DFT results

Q: What does r2SCAN+rVV10 give for a Si atom (in C2H7O3Si; bonded to 3 O, and to O of the surface) of the adsorbed product of the step O-Si(nPr)(OMe)2* + H2O → O-Si(OH)(OMe)2* + C3H8 (earlier: Si(nPr)(OMe)3 binds at O-H and loses OMe as MeOH) on α-cristobalite SiO2(101) surface with 4.9 single silanol groups per nm² (areal coverage of 0.61 per square nanometer) (remark: the product may have lower forms)?
A: The length of the shortest silicon–oxygen bond is 1.61 Å, the longest Si–O bond is 1.64 Å, the d(Si–O_surf) is 1.62 Å and the z − z(top heavy atom of the adsorbate-free surface) is 1.1 Å.